DFT results

Formula, Space group, Case, Theory, Remark, Result
monoclinic CrI3Rb, C2/m, "(100) slab, 13.6 Å film", PBEsol+DMFT, -, largest local d moment surviving at long times in the paramagnet 4.042 μB; max. d-shell μ_inst 4.102 μB
NbRuCo4, F-43m, "Ta substituting for Nb, 1 in 4", PBEsol+DMFT, -, largest local d moment surviving at long times in the paramagnet 0.515 μB; max. d-shell μ_inst 1.741 μB
tetragonal CuRh3, I4/mmm, -, PBEsol+DMFT, -, largest local d moment surviving at long times in the paramagnet 0.130 μB; max. d-shell μ_inst 1.289 μB
tetragonal CrTa3W4, P4/mmm, "(110) slab, 4.5 Å film", PBEsol+DMFT, -, largest local d moment surviving at long times in the paramagnet 0.276 μB; max. d-shell μ_inst 1.944 μB; m*/m_band 1.044
orthorhombic Al2MnO8W, Cmmm, "(100) slab, 9.3 Å film", PBEsol+DMFT, -, largest local d moment surviving at long times in the paramagnet 3.932 μB; max. d-shell μ_inst 4.021 μB
Rh4Pd, Immm, -, PBEsol+DMFT, -, largest local d moment surviving at long times in the paramagnet 0.179 μB; max. d-shell μ_inst 1.329 μB; m*/m_band 1.248
rhombohedral Ni3Pd2, R-3m, "(10-11) slab, 4.5 Å film", PBEsol+DMFT, -, largest local d moment surviving at long times in the paramagnet 0.833 μB; max. d-shell μ_inst 1.052 μB; m*/m_band 3.251
triclinic MoNbS3Se, P1, -, PBEsol+DMFT, -, largest local d moment surviving at long times in the paramagnet 0.159 μB; max. d-shell μ_inst 1.760 μB
orthorhombic NiO5Ti2, Cmcm, "(001) slab, 4.9 Å film", PBEsol+DMFT, -, largest local d moment surviving at long times in the paramagnet 1.874 μB; max. d-shell μ_inst 1.915 μB
huntite-type B4Fe3LaO12, -, -, PBEsol+DMFT, not the ground state, largest local d moment surviving at long times in the paramagnet 4.729 μB; max. d-shell μ_inst 4.754 μB
cubic F6MgMnRb2, Fm-3m, "neutral lithium interstitial (Li_i), 40-atom cell", PBEsol+DMFT, -, largest local d moment surviving at long times in the paramagnet 4.929 μB; max. d-shell μ_inst 4.936 μB
rhombohedral La3MoO6, R-3, "neutral vacancy on the oxygen sublattice (VO) (next to 1 Mo), 40-atom cell", PBEsol+DMFT, not the ground state, largest local d moment surviving at long times in the paramagnet 2.792 μB; max. d-shell μ_inst 3.007 μB
tetragonal Fe3Mn2, P4/mmm, -, PBEsol+DMFT, -, largest local d moment surviving at long times in the paramagnet 2.909 μB; max. d-shell μ_inst 3.280 μB
tetragonal CsLiMnTe2, I-4m2, "substitutional chromium on the manganese site (CrMn), 1 in 5", PBEsol+DMFT, not the ground state, largest local d moment surviving at long times in the paramagnet 4.779 μB; max. d-shell μ_inst 4.804 μB
triclinic Cu3Mo2O9, P-1, -, PBEsol+DMFT, -, largest local d moment surviving at long times in the paramagnet 0.843 μB; max. d-shell μ_inst 0.941 μB
Ta2CrSe6, C2/m, "sheet, 2 layers", PBEsol+DMFT, -, largest local d moment surviving at long times in the paramagnet 2.941 μB; max. d-shell μ_inst 3.235 μB
rhombohedral Cr3GaMn2S8, R-3m, -, PBEsol+DMFT, -, largest local d moment surviving at long times in the paramagnet 4.646 μB; max. d-shell μ_inst 4.686 μB
CsScMnBr6, P312, "(11-20) surface, 3.4 Å film", PBEsol+DMFT, -, largest local d moment surviving at long times in the paramagnet 4.857 μB; max. d-shell μ_inst 4.871 μB
cubic AlNiRh2, Fm-3m, "(110) slab, 6.2 Å film", PBEsol+DMFT, -, largest local d moment surviving at long times in the paramagnet 0.674 μB; max. d-shell μ_inst 1.179 μB; m*/m_band 1.826
α-triniobium octabromide, -, "2D slab, 2 layers", PBEsol+DMFT, -, largest local d moment surviving at long times in the paramagnet 0.286 μB; max. d-shell μ_inst 1.637 μB; m*/m_band 1.292
Fe2Ir3Zn, P4/mmm, "(110) surface, 3.8 Å film", PBEsol+DMFT, -, largest local d moment surviving at long times in the paramagnet 2.222 μB; max. d-shell μ_inst 2.608 μB
rhombohedral Ag3CoCu4, R3m, "substitutional zinc on the copper site (ZnCu) (next to 6 Ag and 6 Cu), 25% Zn", PBEsol+DMFT, -, largest local d moment surviving at long times in the paramagnet 1.405 μB; max. d-shell μ_inst 1.801 μB
tetragonal Fe4Mo, I4/mmm, "(001) slab, 14.5 Å film", PBEsol+DMFT, -, largest local d moment surviving at long times in the paramagnet 2.747 μB; max. d-shell μ_inst 2.906 μB
tetragonal CoNi2Sb, P4/mmm, "substitutional tin on the antimony site (SnSb), 25% Sn", PBEsol+DMFT, -, largest local d moment surviving at long times in the paramagnet 0.397 μB; max. d-shell μ_inst 1.442 μB